First-principles data

compound & symmetry & case & theory & remark & smallest-magnitude principal value of the ¹⁷O hyperfine tensor [MHz] & principal component of A(¹⁷O) with the second-largest magnitude [MHz] & largest-magnitude principal value of the ¹⁷O hyperfine tensor [MHz] & core-polarization contribution to the ¹⁷O isotropic hyperfine coupling constant [MHz] \\
\hline
hexagonal La$_2$O$_3$ & - & Cu$_{\mathrm{La}}$, charge +1, spin 1/2, about C1 symmetry, nucleus: O with 4 La at 2.37 to 2.45 Å, 2.92 Å from the atom with the most spin & HSE06 hybrid DFT & a lower, rearranged state exists & 1.49 & 1.55 & -13.8 & 4.20 \\
HfZrO$_4$ & #7 & H$_{\mathrm{i}}$-Ta$_{\mathrm{Hf}}$ associate, polar orthorhombic phase, Hf and Zr in alternate (001) planes, charge +1, spin 1/2, about C1 symmetry, nucleus: O with 1 Ta at 2.13 Å, 2 Zr at 2.16 to 2.26 Å, 1 Hf at 2.26 Å and 1 H at 2.43 Å, 2.13 Å from the atom with the most spin & HSE06 hybrid DFT & this charge is never the stable one & 5.05 & 6.17 & -6.52 & 1.65 \\
m-HfO$_2$ & - & Te$_{\mathrm{O}}$, charge +1, spin 1/2, on the O site with 3 Hf at a mean 2.08 Å, about C1 symmetry, nucleus: O with 3 Hf at 2.09 to 2.34 Å, 2.43 Å from the atom with the most spin & HSE06 hybrid DFT & this charge is never the stable one & -28.2 & -28.6 & -96.1 & 19.1 \\
β-Ga$_2$O$_3$ & - & Mg$_{\mathrm{Ga}}$-In$_{\mathrm{Ga}}$ associate, charge 0, spin 1/2, on the Ga site with 6 O at a mean 2.00 Å and the Ga site with 6 O at a mean 2.00 Å, about C1 symmetry, nucleus: O with 2 Ga at 1.80 to 1.82 Å and 1 Mg at 1.97 Å, 2.87 Å from the atom with the most spin & HSE06 hybrid DFT & - & 0.11 & 0.27 & -15.3 & 4.07 \\
θ-Al2O3 & C2/m & Ga on Al's site next to Mg on Al's site, charge 0, spin 1/2, on the Al site with 4 O at a mean 1.77 Å and the Al site with 6 O at a mean 1.93 Å, about C1 symmetry, nucleus: O with 2 Al at 1.72 to 1.73 Å and 1 Mg at 1.96 Å, 2.87 Å from the atom with the most spin & HSE06 hybrid DFT & HSE06, which gave the structure, may spread the hole too far & 0.77 & 0.87 & -16.6 & 4.60 \\
m-ZrO$_2$ & - & Pd$_{\mathrm{Zr}}$, charge -1, spin 1/2, about C1 symmetry, nucleus: O with 3 Zr at 2.09 to 2.20 Å and 1 Pd at 2.25 Å, 2.25 Å from the atom with the most spin & HSE06 hybrid DFT & - & -56.9 & -56.9 & -106 & 12.8 \\
ZnO & - & S$_{\mathrm{O}}$-Li$_{\mathrm{Zn}}$ associate, charge 0, spin 1/2, about Cs symmetry, nucleus: O with 4 Zn at 1.95 to 1.99 Å, 3.29 Å from the atom with the most spin, mean of 2 alike & HSE06 hybrid DFT & this charge is never the stable one & 1.39 & 1.51 & -11.0 & 3.44 \\
InGaZnO$_4$ & #10 & Co$_{\mathrm{Ga}}$, Ga and Zn ordered in rows, charge -1, spin 3/2, about Cs symmetry, nucleus: O with 1 Ga at 1.85 Å, 2 Zn at 1.95 to 2.19 Å and 1 Co at 2.02 Å, 2.02 Å from the atom with the most spin, mean of 2 alike & HSE06 hybrid DFT & - & -10.2 & -11.5 & -17.3 & 1.59 \\
tetragonal GeO$_2$ & - & As$_{\mathrm{Ge}}$-As$_{\mathrm{Ge}}$ associate, charge +1, spin 1/2, about C2v symmetry, nucleus: O with 3 Ge at 1.87 to 1.90 Å, 4.34 Å from the atom with the most spin, mean of 2 alike & HSE06 hybrid DFT & this charge is never the stable one & -16.9 & -17.0 & -21.0 & 0.65 \\
zircon-type ZrSiO$_4$ & - & H$_{\mathrm{i}}$-Al$_{\mathrm{Si}}$ associate, charge -1, spin 1/2, about C1 symmetry, nucleus: O with 1 Si at 1.61 Å and 2 Zr at 2.17 to 2.19 Å, 2.17 Å from the atom with the most spin & HSE06 hybrid DFT & this charge is never the stable one & 1.02 & 7.01 & 7.52 & 0.80 \\
α-quartz SiO2 & P3221 & Ge on Si's site next to interstitial Li, charge 0, spin 1/2, about C1 symmetry, nucleus: O with 1 Si at 1.60 Å and 1 Ge at 1.78 Å, 1.78 Å from the atom with the most spin & HSE06 hybrid DFT & this charge is never the stable one & -58.2 & -58.6 & -92.5 & 7.95 \\
cubic Y$_2$O$_3$ & - & O$_{\mathrm{i}}$-Ge$_{\mathrm{Y}}$ associate, charge 0, spin 1/2, on the Y site with 6 O at a mean 2.28 Å, about C1 symmetry, nucleus: O with 4 Y at 2.24 to 2.38 Å and 1 O at 2.56 Å, 2.56 Å from the atom with the most spin & HSE06 hybrid DFT & this charge is never the stable one & -6.32 & -6.48 & -28.5 & 5.95 \\